Q: What does HSE06 on r2SCAN+rVV10 geometries give for polar orthorhombic (Pca21) HfO₂ with Y on 6.25% of the cation sites and V on 6.25% of the cation sites (stress-free, one quasi-random Hf28Y2V2O64 cell, lowest unconstrained path found for polarization reversal in 32 formula units) (remark: the saddle is unconfirmed)?
A: The calculated E_g (at the transition state) is 3.6 eV.

Task: estimate the HSE06 ΔSCF on r2SCAN+rVV10 geometries result for an F atom (bonded to 3 La of the surface) of reacted SF6 (split into F4S (on La) and 2 × F (on La)) on unfunctionalized (0001) face of hexagonal La₂O₃ (coverage 0.83 per nm²) (remark: not checked against measurements; other products may be lower; a little less sure, as it converged slowly).
Answer: E_B(F 1s) − E_B(F 1s, F bonded to S in SF₆ gas) -6.82 eV

Q: What does r2SCAN+rVV10 give for a free-standing (001) film of 6 cation layers cut from α-PbO2-type (Pbcn) TiO2 (indexed on a 4.5 × 5.5 × 4.9 Å cell, 2×1 cell, with 3 H2O taken up on each face per 50 Å² cell) (remark: not checked against measurements)?
A: The bulk-referenced out-of-plane strain between cation planes 1 and 2 (labeled from the surface, two-face average) is -0.8 %, the bulk-referenced out-of-plane strain between cation planes 2 and 3 (labeled from the surface, two-face average) is 1.1 % and the bulk-referenced out-of-plane strain between cation planes 3 and 4 (labeled from the surface, two-face average) is -0.8 %.

Q: What does r2SCAN ΔSCF on r2SCAN+rVV10 geometries give for a C atom (in C4H10NSi; bonded to 3 H and C; one of 2 alike) of reacted SiH3(NEt2) (split into C4H10NSi (on Rh) and 3 × H (on Rh)) on bare (111)-oriented rhodium surface (coverage 1.01 per nm²) (remark: its lab check passed, but had no case like this; other products may be lower; the hole is probably overscreened in this small cell; a charge-transfer final state, so the main line may lie higher)?
A: The E_B(C 1s) (E_F = 0, calibrated to one experimental line) is 284.62 eV.

Task: estimate the r2SCAN+rVV10 result for a neutral Pb atom on Si's site in clean Si(001)-2x1 with its in-plane lattice constant changed by +1.5% (2.44 nm² cell) (remark: this method missed its lab check; includes a rearrangement of the surface).
Answer: third-layer segregation energy under a dimer row, referenced to the ninth layer, negative if favourable -0.20 eV

Task: estimate the r2SCAN result for a vacancy of As next to interstitial H in zinc-blende GaAs (F-43m) (charge +2, C3v symmetry, local vibrational mode: the highest of 2, mainly a stretch of Ga-H).
Answer: proportion of the vibrational mode's kinetic energy localised on the hydrogen of the defect 0.99 and tilt of the defect H atom's oscillation direction away from ⟨111⟩ 0 deg

Q: What does PBEsol give for the band of the rock of CH3 bonded to three Mo (the lower in wavenumber of 2 such; one mode per cell) at the reacting site after the step Pt(MeCp)Me3 → Pt(MeCp)Me2* + Me* on Mo(110) with no preadsorbed species (1.1 nm² cell) (remark: not checked against measurements; other bonds also changed, which the equation doesn't show; the product may have lower forms)?
A: The infrared intensity I_⊥ (per cell, field perpendicular to the surface plane) is 0.2 km/mol.

Q: What does HSE06 give for the (Hf_Al + Hᵢ) complex in θ-Al₂O₃ (charge +1, spin 1/2, on the Al site with 6 O at a mean 1.93 Å, about Cs symmetry, nucleus: O with 2 Al at 1.77 to 1.82 Å and 1 Hf at 2.02 Å, 2.4 Å from the atom with the most spin, mean of 2 alike) (remark: this charge is never the stable one)?
A: The ¹⁷O A-tensor eigenvalue of smallest magnitude is -32.4 MHz, the ¹⁷O principal hyperfine coupling constant (middle by magnitude) is -33.0 MHz, the largest-magnitude principal value of the ¹⁷O hyperfine tensor is -62.1 MHz and the core-polarisation term of the isotropic ¹⁷O HFCC is 6.70 MHz.

Task: estimate the HSE06 result for the Pᵢ defect in Ga₇AlAs₈ (F4̄3m, cubic) (an ordered alloy) (remark: a lower state may be missing; a charge may not be stable; this method missed its lab check on levels).
Answer: zero-phonon line for hole capture in charge state 0 0.81 eV and Franck–Condon shift for hole capture at charge 0 0.69 eV

Task: estimate the r2SCAN on r2SCAN+rVV10 geometries result for a Si atom (in Cl4Si2; bonded to 2 Cl and Si, and to O of the surface; Si-Cl 2.05 to 2.09 Å, Si-Si 2.36 Å, Si-surface O 1.64 Å) of reacted Si2Cl6 (split into Cl4Si2 (on O) and 2 × Cl (on Ga)) on pristine (010) facet of β-phase Ga₂O₃ (coverage 0.73 per nm²) (remark: the surface is metastable, as it has a lower form; other products may be lower).
Answer: Bader atomic charge q(Si) in the electronic ground state 1.97 e, Bader charge of Si with the core hole (hole charge included) 1.61 e and Bader electron gain ΔN of the adsorbate in response to core ionization (overestimates the transferred charge) 0.33

Task: estimate the HSE06 on r2SCAN geometries result for an O atom (bonded to 1 In and 2 Ga; 2.71 Å from the defect) at an O vacancy holding one H (charge +1; as H on metal; the missing O was bonded to 3 Ga; nearest metals Ga at 1.6 Å, Ga at 2.8 Å, Ga at 2.9 Å, In at 3.1 Å and Ga at 3.5 Å) in amorphous In-Ga mixed oxide with a molar In-to-Ga ratio of 1:2 (remark: such values missed their lab check; a learned potential made the glass).
Answer: nuclear quadrupole coupling constant C_Q of ¹⁷O 4.62 MHz

Task: estimate the r2SCAN+rVV10 result for PH₃ adsorbed on AlN(101̄0), with one F on each top Al and one H on each top N (coverage 1.08 per nm², intact).
Answer: shortest non-bonded adsorbate P to surface H distance 2.70 Å and largest-magnitude change in P-H bond length on adsorption (signed) -0.005 Å